DFT results

Q: What does r²SCAN give for a (3-2-12)-oriented Sr6YGa(BO3)6 surface (R-3, No. 148) (terminated by O over O and 2 O)?
A: The outer atoms move out from slab middle (O) is -1.52 Å.

Q: What does r2SCAN+rVV10 with HSE06 band edges give for a chlorine atom occupying an oxygen lattice site (ClO) in molybdite (MoO3) (site 4c at 0.23 0.25 0.03) (remark: further charges may be stable)?
A: The unpaired electrons (charge +1) is 0.00 and the unpaired electrons (charge 0) is 1.

Q: What does r²SCAN give for a (100)-oriented Ca3Ir4Ge4 surface (I-43m, No. 217) (terminated by half a plane of Ca over 2 Ir)?
A: The mean surface energy is 1.38 J/m² and the mean tensile surface stress averaged over directions is 0.3 N/m.

Q: What does r2SCAN+rVV10 with HSE06 band edges give for S vacancy in Bi2TeS2 (R3m) (site 3a at 0 0 0.83) (remark: further charges may be stable)?
A: The zero phonon line (hole capture at charge 0) is 0.77 eV, the relaxation energy (hole capture at charge 0) is 0.39 eV, the mean phonon energy (hole capture at charge 0) is 13 meV, the lower bound on the Huang Rhys factor (hole capture at charge 0) is 30.0, the classical barrier to nonradiative capture (hole capture at charge 0) is 0.09 eV and the emission peak if radiative (hole capture at charge 0) is 0.38 eV.